{"formula": "PrIr2B2 (praseodymium iridium boride)", "sg": "Fddd", "xc": "r²SCAN", "bare intraband plasma frequency ħω_p [eV]": 3.93, "lowest of the three principal unscreened plasma energies [eV]": 3.16, "lowest plasmon energy ħω_pl [eV]": 12.51, "solar absorptance α_s (opaque) [%]": 52, "daylight transmittance of a 10 nm film [%]": 35, "energy width ΔE of the hyperbolic window [eV]": 0.00}
{"formula": "intermetallic La2MgAl7", "sg": "P-4m2", "xc": "r²SCAN", "bare intraband plasma frequency ħω_p [eV]": 3.97, "lowest of the three principal unscreened plasma energies [eV]": 3.74, "lowest plasmon energy ħω_pl [eV]": 13.08, "−Re(ε)/Im(ε) at a wavelength of 633 nm": 0.07, "solar absorptance α_s (opaque) [%]": 37, "daylight transmittance of a 10 nm film [%]": 17}
{"formula": "Y2TiIr4Si3 (yttrium titanium iridium silicide)", "sg": "P-4m2", "xc": "r²SCAN", "bare intraband plasma frequency ħω_p [eV]": 2.98, "lowest of the three principal unscreened plasma energies [eV]": 2.09, "lowest plasmon energy ħω_pl [eV]": 19.07, "solar absorptance α_s (opaque) [%]": 51, "daylight transmittance of a 10 nm film [%]": 28, "energy width ΔE of the hyperbolic window [eV]": 0.00}
{"formula": "intermetallic Mg4AuSn3", "sg": "P4/mmm", "xc": "r²SCAN", "bare intraband plasma frequency ħω_p [eV]": 8.79, "lowest of the three principal unscreened plasma energies [eV]": 6.13, "lowest plasmon energy ħω_pl [eV]": 12.78, "−Re(ε)/Im(ε) at a wavelength of 633 nm": 1.6, "solar absorptance α_s (opaque) [%]": 17, "daylight transmittance of a 10 nm film [%]": 22}
{"formula": "Y2Ga3Si (yttrium gallium silicide)", "sg": "Pmm2", "xc": "r²SCAN", "bare intraband plasma frequency ħω_p [eV]": 4.09, "lowest of the three principal unscreened plasma energies [eV]": 3.69, "lowest plasmon energy ħω_pl [eV]": 14.59, "solar absorptance α_s (opaque) [%]": 47, "daylight transmittance of a 10 nm film [%]": 19, "energy width ΔE of the hyperbolic window [eV]": 0.00}
{"formula": "intermetallic Yb3Cu6Sn5", "sg": "Immm", "xc": "r²SCAN", "bare intraband plasma frequency ħω_p [eV]": 3.45, "lowest of the three principal unscreened plasma energies [eV]": 3.18, "lowest plasmon energy ħω_pl [eV]": 13.63, "−Re(ε)/Im(ε) at a wavelength of 633 nm": 0.17, "solar absorptance α_s (opaque) [%]": 42, "daylight transmittance of a 10 nm film [%]": 26}
{"formula": "intermetallic Ti2Pt2Au", "sg": "P4/mbm", "xc": "r²SCAN", "bare intraband plasma frequency ħω_p [eV]": 3.66, "lowest of the three principal unscreened plasma energies [eV]": 3.45, "lowest plasmon energy ħω_pl [eV]": 11.55, "solar absorptance α_s (opaque) [%]": 43, "daylight transmittance of a 10 nm film [%]": 22, "energy width ΔE of the hyperbolic window [eV]": 0.00}
{"formula": "HfNb11", "sg": "Cmmm", "xc": "r²SCAN", "bare intraband plasma frequency ħω_p [eV]": 6.14, "lowest of the three principal unscreened plasma energies [eV]": 5.62, "lowest plasmon energy ħω_pl [eV]": 10.37, "−Re(ε)/Im(ε) at a wavelength of 633 nm": 0.32, "solar absorptance α_s (opaque) [%]": 30, "daylight transmittance of a 10 nm film [%]": 26}
{"formula": "intermetallic CaZnIn2", "sg": "Cmcm", "xc": "r²SCAN", "bare intraband plasma frequency ħω_p [eV]": 4.58, "lowest of the three principal unscreened plasma energies [eV]": 4.46, "lowest plasmon energy ħω_pl [eV]": 11.43, "−Re(ε)/Im(ε) at a wavelength of 633 nm": 0.13, "solar absorptance α_s (opaque) [%]": 36, "daylight transmittance of a 10 nm film [%]": 14}
{"formula": "La2Al3Si2 (lanthanum aluminum silicide)", "sg": "C2/m", "xc": "r²SCAN", "bare intraband plasma frequency ħω_p [eV]": 3.96, "lowest of the three principal unscreened plasma energies [eV]": 3.39, "lowest plasmon energy ħω_pl [eV]": 14.06, "solar absorptance α_s (opaque) [%]": 39, "daylight transmittance of a 10 nm film [%]": 17, "energy width ΔE of the hyperbolic window [eV]": 0.00}
{"formula": "intermetallic Ba2CaZn3", "sg": "Cmmm", "xc": "r²SCAN", "bare intraband plasma frequency ħω_p [eV]": 3.17, "lowest of the three principal unscreened plasma energies [eV]": 2.81, "lowest plasmon energy ħω_pl [eV]": 8.77, "−Re(ε)/Im(ε) at a wavelength of 633 nm": 0.52, "solar absorptance α_s (opaque) [%]": 34, "daylight transmittance of a 10 nm film [%]": 39}
{"formula": "intermetallic MgTiPdAu", "sg": "F-43m", "xc": "r²SCAN", "bare intraband plasma frequency ħω_p [eV]": 4.86, "lowest plasmon energy ħω_pl [eV]": 10.43, "−Re(ε)/Im(ε) at a wavelength of 633 nm": 0.06, "solar absorptance α_s (opaque) [%]": 42, "daylight transmittance of a 10 nm film [%]": 35, "average interband dielectric loss factor ε″ over the 800–2500 nm band": 25}